DFT results

Formula  Case  Method  Remark  Equilibrium charge state at EF = E_VBM of monolayer WS2 [e]  Energetically favored charge state for a Fermi energy at the bottom of the conduction band of single-layer WS2 [e]
O interstitial near the amorphous HfO2/monolayer WS2 interface  0.3 Å into the monolayer WS2 from interface 1, bonded to 3 Hf at charge +1, bonded to 3 Hf at charge -2  HSE06+D3(BJ)  one site in one model; shallow levels aren't counted; includes a wider rearrangement of the stack; the defect moves or rebonds away from this site; its depth differs with its charge  0.00  -2